{"compound": "gaseous SeS2⁻", "system": "doublet, anion of: selenium disulfide", "method": "ωB97X-D3(BJ)", "harmonic vibrational frequency of mode 1 of 3 (ascending order) [cm⁻¹]": 187, "harmonic vibrational frequency of mode 2 of 3 (ascending order) [cm⁻¹]": 485, "harmonic vibrational frequency of mode 3 of 3 (ascending order) [cm⁻¹]": 486}
{"compound": "ferroelectric orthorhombic hafnium(IV) oxide", "system": "vacancy–H defect pair (V_O–H_i), charge +1, at a 3-fold site of O, C1 symmetry, local vibrational mode: the highest of 3", "method": "r²SCAN", "remark": "the H fills the vacancy", "ν_harm [cm⁻¹]": 1311, "harmonic vibrational frequency of the deuterated defect (H → D) [cm⁻¹]": 941}
{"compound": "otherwise pristine 2×1-reconstructed silicon (001) surface", "system": "band of the bend of SiH bonded to Ge and two Si (mixed with the bend of SiH bonded to three Si; the higher in wavenumber of 2 such; one mode per cell) at the reacting site after the step SiH2* → SiH* + H* (bridging neighbouring atoms of two dimers in one row (Si and Ge)), supercell cross-section 2.4 nm²", "method": "GGA-PBEsol", "remark": "the product may have lower forms", "ν̃_harm [cm⁻¹]": 595}
{"compound": "wurtzite AlN", "space_group": "P63mc", "system": "interstitial H, charge -1, C3v symmetry, local vibrational mode: the 2nd highest of 2", "method": "PBEsol at r²SCAN's lattice", "ν_harm [cm⁻¹]": 1330}
{"compound": "SiO2(101) (α-cristobalite, 4.9 single silanols/nm²)", "system": "band of the rock of CH3 bonded to N (mixed with the antisymmetric deformation of CH3 bonded to N; the highest in wavenumber of 5 such; one mode per cell) at the reacting site after the step O-H* + SiMe2(NMe2)2 → O-SiMe(NMe2)2* + CH4, supercell cross-section 1.6 nm²", "method": "GGA-PBEsol", "remark": "such values missed their lab check in r2SCAN+rVV10; the product may have lower forms", "ν̃_harm [cm⁻¹]": 1285}
{"compound": "β-Si3N4(0001) with 6.0 F and 6.0 NH per nm²", "system": "band of the antisymmetric Si-N stretch of NH bonded to two Si (mixed with the bend of NH bonded to two Si; motion of the slab's own bonds; 9 modes per cell), supercell cross-section 1.5 nm²", "method": "r²SCAN+rVV10", "remark": "such values missed their lab check in r2SCAN+rVV10", "intensity-weighted average harmonic wavenumber [cm⁻¹]": 962}
{"compound": "Ge(100)-(2×1) with 0.5 ML OH and 0.5 ML H (one of each on every dimer, OH all on one side of the row)", "system": "band of the O-H stretch of OH bonded to Ge (3 modes per cell) at the reacting site before the step O-H* + MoO2Cl2 → O-MoO2Cl* + HCl, supercell cross-section 1.3 nm²", "method": "GGA-PBEsol", "intensity-weighted average harmonic wavenumber [cm⁻¹]": 3655}
{"compound": "zircon-type hafnium(IV) silicate", "system": "Al–P defect pair (AlSi–PSi), charge 0, Cs symmetry, local vibrational mode: the only one", "method": "RPBE at r²SCAN's lattice", "remark": "its lab check passed, but had no case like this; may lie within the host's longitudinal optical band", "ν_harm [cm⁻¹]": 1128}
{"compound": "bixbyite yttrium sesquioxide", "system": "Al–vacancy defect pair (AlY–VY), charge -3, C1 symmetry, local vibrational mode: the 2nd highest of 2 found about its light atoms, mostly of atoms other than the defect's Al", "method": "PBEsol at r²SCAN's lattice", "remark": "its lab check passed, but had no case like this", "ν_harm [cm⁻¹]": 670}
{"compound": "4H-SiC", "space_group": "P63mc", "system": "O on C's site next to interstitial H, 4H polytype, charge +1, C1 symmetry, local vibrational mode: the 3rd highest of 4, a bend or wag of H across its bonds to Si and Si", "method": "HSE06 at r²SCAN's lattice", "remark": "the structure may be metastable in r2SCAN; may lie within the host's longitudinal optical band", "ν_harm [cm⁻¹]": 997}
{"compound": "gaseous ZrCl2I⁻", "system": "triplet, anion of: dichloroiodozirconium", "method": "ωB97X-D3(BJ)", "remark": "a ground state's spin is unsure", "harmonic vibrational frequency of mode 1 of 6 (ascending order) [cm⁻¹]": 40, "harmonic vibrational frequency of mode 2 of 6 (ascending order) [cm⁻¹]": 56, "harmonic vibrational frequency of mode 3 of 6 (ascending order) [cm⁻¹]": 67, "harmonic vibrational frequency of mode 4 of 6 (ascending order) [cm⁻¹]": 192, "harmonic vibrational frequency of mode 5 of 6 (ascending order) [cm⁻¹]": 313, "harmonic vibrational frequency of mode 6 of 6 (ascending order) [cm⁻¹]": 337}
{"compound": "clean Si0.25Ge0.75(001)-2×1", "system": "band of the rock of SiH3 bonded to Si (mixed with the motion of the slab's own bonds; 2 modes per cell) at the reacting site after the step SiH4(g) → SiH3* + H* (at the two atoms of one dimer (bare Si and bare Si)), supercell cross-section 2.5 nm²", "method": "GGA-PBEsol", "remark": "the product may have lower forms", "intensity-weighted average harmonic wavenumber [cm⁻¹]": 485}
{"compound": "zinc-blende indium monophosphide", "space_group": "F-43m", "system": "C–H defect pair (C_P–H_i), charge 0, C3v symmetry, local vibrational mode: the highest of 4, mainly a stretch of C-H", "method": "r²SCAN", "ν_harm [cm⁻¹]": 2841, "harmonic vibrational frequency (64-site supercell, single k-point) [cm⁻¹]": 2861, "harmonic vibrational frequency of the deuterated defect (H → D) [cm⁻¹]": 2081, "harmonic vibrational wavenumber after ¹²C → ¹³C isotopic substitution of the defect's C [cm⁻¹]": 2833}
{"compound": "beta-Ga2O3", "space_group": "C2/m", "system": "C on O's site next to N on O's site, charge -1, at a 3-fold site of O, C1 but nearly Cs symmetry, local vibrational mode: the 2nd highest of 2, shared by the defect's C and N", "method": "HSE06 at r²SCAN's lattice", "remark": "its lab check passed, but had no case like this; may lie within the host's longitudinal optical band", "ν_harm [cm⁻¹]": 875}
{"compound": "Si2N2O", "space_group": "Cmc21", "system": "C on N's site next to C on N's site, charge +2, C1 symmetry, local vibrational mode: the 2nd highest of 2, mainly a stretch of Si-C, in a phonon gap", "method": "r²SCAN", "remark": "its lab check passed, but had no case like this; the structure may be metastable in r2SCAN; may lie within the host's longitudinal optical band", "ν_harm [cm⁻¹]": 791, "ω_harm (²⁸Si → ³⁰Si at one Si 1.88 Å from defect C) [cm⁻¹]": 787}
{"compound": "gaseous Mo(O)HCl⁺", "system": "quartet, rearranged, cation of: chlorohydridooxomolybdenum", "method": "ωB97X-D3(BJ)", "harmonic vibrational frequency of mode 1 of 6 (ascending order) [cm⁻¹]": 111, "harmonic vibrational frequency of mode 2 of 6 (ascending order) [cm⁻¹]": 482, "harmonic vibrational frequency of mode 3 of 6 (ascending order) [cm⁻¹]": 487, "harmonic vibrational frequency of mode 4 of 6 (ascending order) [cm⁻¹]": 645, "harmonic vibrational frequency of mode 5 of 6 (ascending order) [cm⁻¹]": 848, "harmonic vibrational frequency of mode 6 of 6 (ascending order) [cm⁻¹]": 3766}
{"compound": "clean Ru(0001)", "system": "band of the symmetric N-H stretch of NH2 bonded to two Ru (one mode per cell) at the reacting site after the step NH3 → NH2* + H* (NH3 dissociates at a bond to H), supercell cross-section 1.0 nm²", "method": "rev-vdW-DF2", "remark": "such values missed their lab check in r2SCAN+rVV10; the product may have lower forms", "ν̃_harm [cm⁻¹]": 3298}
{"compound": "gaseous CoOF⁺", "system": "quartet, cation of: fluorooxocobalt", "method": "ωB97X-D3(BJ)", "remark": "a ground state's spin is unsure", "harmonic vibrational frequency of mode 1 of 3 (ascending order) [cm⁻¹]": 125, "harmonic vibrational frequency of mode 2 of 3 (ascending order) [cm⁻¹]": 679, "harmonic vibrational frequency of mode 3 of 3 (ascending order) [cm⁻¹]": 853}
{"compound": "(NH2 + H)/GaN(10-10) at full coverage (one NH2 atop each surface Ga, one H atop each surface N)", "system": "band of the Ga-N stretch of NH2 bonded to Ga (mixed with the antisymmetric Ga-N stretch of NH bonded to three Ga; skeletal bend at NH bonded to three Ga; 6 modes per cell), supercell cross-section 1.0 nm²", "method": "GGA-PBEsol", "intensity-weighted average harmonic wavenumber [cm⁻¹]": 596}
{"compound": "indium gallium zinc oxide", "space_group": "P2/m", "system": "N–N defect pair (NO–NO), Ga and Zn ordered in rows, charge +1, Ci but nearly C2h symmetry, local vibrational mode: the highest of 3 found about its light atoms, mainly a stretch of N-N", "method": "RPBE at r²SCAN's lattice", "remark": "its lab check passed, but had no case like this; the defect has a further local mode, which wasn't calculated", "ν_harm [cm⁻¹]": 1003}
{"compound": "diamond (111) slab with every top-layer C capped by a single H", "system": "band of the Mo-Cl stretch of Cl bonded to Mo (mixed with the skeletal bend at Mo bonded to C, Cl and two O; one mode per cell) at the reacting site after the step C-H* + MoO2Cl2 → C-MoO2Cl* + HCl, supercell cross-section 0.9 nm²", "method": "r²SCAN+rVV10", "remark": "the product may have lower forms", "ν̃_harm [cm⁻¹]": 417, "harmonic frequency with H replaced by D [cm⁻¹]": 417}
{"compound": "MgO", "space_group": "Fm-3m", "system": "B on Mg's site next to interstitial H, charge +2, Cs symmetry, local vibrational mode: the highest of 7, mainly a stretch of O-H", "method": "HSE06 at r²SCAN's lattice", "ν_harm [cm⁻¹]": 3638}
{"compound": "gaseous YOCl⁺", "system": "doublet, cation of: chlorooxoyttrium", "method": "ωB97X-D3(BJ)", "harmonic vibrational frequency of mode 1 of 3 (ascending order) [cm⁻¹]": 102, "harmonic vibrational frequency of mode 2 of 3 (ascending order) [cm⁻¹]": 442, "harmonic vibrational frequency of mode 3 of 3 (ascending order) [cm⁻¹]": 639}
{"compound": "gaseous WO2⁺", "system": "doublet, cation of: tungsten dioxide", "method": "ωB97X-D3(BJ)", "harmonic vibrational frequency of mode 1 of 3 (ascending order) [cm⁻¹]": 403, "harmonic vibrational frequency of mode 2 of 3 (ascending order) [cm⁻¹]": 1082, "harmonic vibrational frequency of mode 3 of 3 (ascending order) [cm⁻¹]": 1147}